According to r2SCAN+rVV10, copper cluster (n = 6) on a bare GaN(10-10) substrate (lowest-energy 3D or upright configuration) has a minimum Cu–Cu distance within the cluster of 2.32 Å, a shortest distance to a surface N atom of 1.90 Å, a qB(cluster) of 0.65 e, a cluster-projected net spin moment, Hirshfeld scheme of 0.0 μ_B and a cluster–substrate binding energy excluding the relaxation of the detached cluster (positive = bound) of 9.06 eV.
According to GGA-PBEsol, copper cluster (n = 6) on a bare RuAl(110) substrate (lowest-energy 3D or upright configuration) has a minimum Cu–Cu distance within the cluster of 2.35 Å, a shortest distance to a surface Al atom of 2.40 Å, a qB(cluster) of -0.92 e, a cluster-projected net spin moment, Hirshfeld scheme of 0.0 μ_B and a cluster–substrate binding energy excluding the relaxation of the detached cluster (positive = bound) of 10.69 eV.
At the r2SCAN+rVV10 level, a cluster of 2 Cu atoms on pristine, unpassivated wurtzite ZnO(10-10) (most favorable lying-down configuration) shows a minimum Cu–Cu distance within the cluster of 2.29 Å, a shortest distance to a surface O atom of 1.91 Å, a qB(cluster) of 0.30 e, a cluster-projected net spin moment, Hirshfeld scheme of 0.0 μ_B and a cluster–substrate binding energy excluding the relaxation of the detached cluster (positive = bound) of 3.13 eV.
At the r2SCAN+rVV10 level, cluster of 6 Cu atoms on Ag(111) (most favorable lying-down configuration) shows a minimum Cu–Cu distance within the cluster of 2.45 Å, a shortest distance to a surface Ag atom of 2.53 Å, a qB(cluster) of 0.19 e, a cluster-projected net spin moment, Hirshfeld scheme of 0.0 μ_B and a cluster–substrate binding energy excluding the relaxation of the detached cluster (positive = bound) of 7.59 eV.
According to r2SCAN+rVV10, a cluster of 6 Cu atoms on α-cristobalite SiO2(101) with 4.9 surface F per nm² (most favorable lying-down configuration) has a minimum Cu–Cu distance within the cluster of 2.31 Å, a shortest distance to a surface F atom of 2.38 Å, a qB(cluster) of 0.16 e, a cluster-projected net spin moment, Hirshfeld scheme of 0.0 μ_B and a cluster–substrate binding energy excluding the relaxation of the detached cluster (positive = bound) of 0.77 eV.
According to r2SCAN+rVV10, a supported Cu_6 cluster on bare α-Al2O3(0001) (lowest-energy 3D or upright configuration) has a minimum Cu–Cu distance within the cluster of 2.27 Å, a shortest distance to a surface O atom of 1.93 Å, a qB(cluster) of 0.04 e, a cluster-projected net spin moment, Hirshfeld scheme of 0.0 μ_B and a cluster–substrate binding energy excluding the relaxation of the detached cluster (positive = bound) of 5.66 eV.
At the r2SCAN+rVV10 level, a 4-atom Cu cluster on bare α-MoO3(010) (lowest heaped or upright form) (remark: may include a change of the surface itself) shows a minimum Cu–Cu distance within the cluster of 2.32 Å, a shortest distance to a surface O atom of 1.81 Å, a qB(cluster) of 1.69 e, a cluster-projected net spin moment, Hirshfeld scheme of 0.0 μ_B and a cluster–substrate binding energy excluding the relaxation of the detached cluster (positive = bound) of 6.54 eV.
At the r2SCAN+rVV10 level, a cluster of 5 Cu atoms on the clean rutile TiO2(110) surface (most favorable lying-down configuration) (remark: depends on the slab's thickness) shows a minimum Cu–Cu distance within the cluster of 2.32 Å, a shortest distance to a surface O atom of 2.01 Å, a qB(cluster) of 1.17 e, a cluster-projected net spin moment, Hirshfeld scheme of 0.0 μ_B and a cluster–substrate binding energy excluding the relaxation of the detached cluster (positive = bound) of 6.00 eV.
At the r2SCAN+rVV10 level, Cu 5-atom cluster on dimerized Si(100)-(2×1) carrying a single Cl on every dimer atom (most favorable lying-down configuration) (remark: an atom lies within the surface) shows a minimum Cu–Cu distance within the cluster of 2.36 Å, a shortest distance to a surface Cl atom of 2.30 Å, a qB(cluster) of 0.54 e, a cluster-projected net spin moment, Hirshfeld scheme of 0.2 μ_B and a cluster–substrate binding energy excluding the relaxation of the detached cluster (positive = bound) of 5.75 eV.
At the r2SCAN+rVV10 level, copper cluster (n = 5) on a bare GaAs(110) substrate (lowest-energy 3D or upright configuration) (remark: may include a change of the surface itself; an atom lies within the surface) shows a minimum Cu–Cu distance within the cluster of 2.42 Å, a shortest distance to a surface Ga atom of 2.37 Å, a qB(cluster) of 0.61 e, a cluster-projected net spin moment, Hirshfeld scheme of 0.0 μ_B and a cluster–substrate binding energy excluding the relaxation of the detached cluster (positive = bound) of 10.13 eV.
At the r2SCAN+rVV10 level, a 6-atom Cu cluster on bare InP(110) (lowest flat-lying form) (remark: the flat form isn't level) shows a minimum Cu–Cu distance within the cluster of 2.26 Å, a shortest distance to a surface P atom of 2.15 Å, a qB(cluster) of 0.08 e, a cluster-projected net spin moment, Hirshfeld scheme of 0.0 μ_B and a cluster–substrate binding energy excluding the relaxation of the detached cluster (positive = bound) of 9.49 eV.
According to r2SCAN+rVV10, Cu6 adsorbed on single-layer 1T-SnS2 (lowest-energy 3D or upright configuration) has a minimum Cu–Cu distance within the cluster of 2.29 Å, a shortest distance to a surface S atom of 2.17 Å, a qB(cluster) of 1.78 e, a cluster-projected net spin moment, Hirshfeld scheme of 0.0 μ_B and a cluster–substrate binding energy excluding the relaxation of the detached cluster (positive = bound) of 6.98 eV.
At the r2SCAN+rVV10 level, Cu2 adsorbed on single-layer 1T-PtSe2 (lowest-energy 3D or upright configuration) shows a minimum Cu–Cu distance within the cluster of 2.22 Å, a shortest distance to a surface Se atom of 2.49 Å, a qB(cluster) of 0.20 e, a cluster-projected net spin moment, Hirshfeld scheme of 0.0 μ_B and a cluster–substrate binding energy excluding the relaxation of the detached cluster (positive = bound) of 1.70 eV.
According to r2SCAN+rVV10, Cu_4 supported on single-layer h-BN (lowest-energy 3D or upright configuration) has a minimum Cu–Cu distance within the cluster of 2.26 Å, a shortest distance to a surface N atom of 2.03 Å, a qB(cluster) of 0.05 e, a cluster-projected net spin moment, Hirshfeld scheme of 0.0 μ_B and a cluster–substrate binding energy excluding the relaxation of the detached cluster (positive = bound) of 1.32 eV.
According to r2SCAN+rVV10, a supported Cu_5 cluster on bare WC(0001), W-terminated (most favorable lying-down configuration) has a minimum Cu–Cu distance within the cluster of 2.48 Å, a shortest distance to a surface W atom of 2.41 Å, a qB(cluster) of -1.18 e, a cluster-projected net spin moment, Hirshfeld scheme of 0.0 μ_B and a cluster–substrate binding energy excluding the relaxation of the detached cluster (positive = bound) of 11.71 eV.
At the r2SCAN+rVV10 level, the Cu_3 cluster on Ru(0001) with a 1/4 ML (2×2) O overlayer in hcp hollow sites (most favorable lying-down configuration) (remark: the slab's magnetism may be an artefact) shows a minimum Cu–Cu distance within the cluster of 2.36 Å, a shortest distance to a surface O atom of 1.96 Å, a qB(cluster) of 0.85 e, a cluster-projected net spin moment, Hirshfeld scheme of 0.0 μ_B and a cluster–substrate binding energy excluding the relaxation of the detached cluster (positive = bound) of 6.73 eV.